Computed values

Formula	Symmetry	System	Method	Remark	²⁹Si isotropic hyperfine coupling constant [MHz]	²⁹Si anisotropic hyperfine parameter b (with A∥ = a + 2b) [MHz]
4H-SiC	-	complex of a Sc dopant on a Si site and a B dopant on a Si site (Sc_Si–B_Si), 4H polytype, charge -1, spin 1/2, on the hexagonal site of Si and the quasi-cubic site of Si, about Cs symmetry, nucleus: Si with 4 C at 1.87 to 1.89 Å, 4.53 Å from the atom with the most spin, mean of 2 alike	r²SCAN on HSE06 geometries	the isotropic part lacks core polarization	-9.92	-2.11
diamond cubic Si	Fd-3m	Bi on Si's site next to a vacancy of Si, charge -1, spin 1, about C3v symmetry, nucleus: Si with 3 Si at 2.34 to 2.36 Å, with the most spin, mean of 3 alike	r²SCAN on HSE06 geometries	the isotropic part lacks core polarization	-168	-17.8